Computed values

compound & system & functional & remark & thermochemical onset at 0 K [eV] \\
\hline
gas-phase negative-ion formation process GeCl + e⁻ → Cl⁻ + Ge & - & B2GP-PLYP-D3(BJ)//ωB97X-D3(BJ) & not checked against measurements; an atom's spin-orbit lowering may be too small & 0.52 \\
the gas-phase dissociative ionization e⁻ + HfH2F → HfHF⁺ + H + 2 e⁻ & - & PBE0-D3(BJ)//ωB97X-D3(BJ) & not checked against measurements; a structure keeps a stray imaginary mode & 10.28 \\
gas-phase dissociative ionization e⁻ + AlH2(NEtMe2) → AlH2⁺ + NEtMe2 + 2 e⁻ & - & CCSD(T)//ωB97X-D3(BJ) & not checked against measurements & 8.32 \\
the gas-phase ion-pair formation e⁻ + MoO(NMe2) → Mo(NMe2)⁺ + O⁻ + e⁻ & - & r²SCAN-D4//ωB97X-D3(BJ) & not checked against measurements & 11.35 \\
the gas-phase dissociative ionization e⁻ + ZnEt2(NCMe) → ZnEt2 + MeCN⁺ + 2 e⁻ & NCMe: acetonitrile & PBE0-D3(BJ)//ωB97X-D3(BJ) & not checked against measurements & 11.99 \\
electron-impact cracking of Ta(O)H2 gas to Ta(O)H⁺ + H + 2e⁻ & - & CCSD(T)//ωB97X-D3(BJ) & not checked against measurements; some of this molecule's thresholds have a large triples correction; a ground state's spin is unsure & 10.94 \\
dissociative attachment process e + FeBr(CO)2 → Br⁻ + Fe(CO)2 in the gas phase & - & CCSD(T)//ωB97X-D3(BJ) & not checked against measurements; a ground state's spin is unsure; spin-contaminated & 0.18 \\
e + SiCl(NH2)2 → NH2 + SiCl(NH2)+ + 2e (dissociative ionization, gas phase) & - & CCSD(T)//ωB97X-D3(BJ) & not checked against measurements & 11.48 \\
gas-phase dissociative electron attachment e⁻ + CF3C≡CH → CF2CCH + F⁻ & parent molecule: 3,3,3-trifluoropropyne & CCSD(T)//ωB97X-D3(BJ) & not checked against measurements & 1.70 \\
gas-phase dissociative ionization e⁻ + InMe2(nBu) → InMe2 + nBu⁺ (rearranged) + 2 e⁻ & - & r²SCAN-D4//ωB97X-D3(BJ) & not checked against measurements & 9.35 \\
the gas-phase ion-pair formation e⁻ + Ge(OH)(acac) → Ge(acac)⁺ + OH⁻ + e⁻ & acac: acetylacetonato & PBE0-D3(BJ)//ωB97X-D3(BJ) & not checked against measurements & 8.16 \\
gas-phase dissociative ionization e⁻ + Se(vinyl)2 → Se(vinyl)⁺ (rearranged) + C2H3 + 2 e⁻ & - & r²SCAN-D4//ωB97X-D3(BJ) & not checked against measurements; a ground state's spin is unsure & 11.32 \\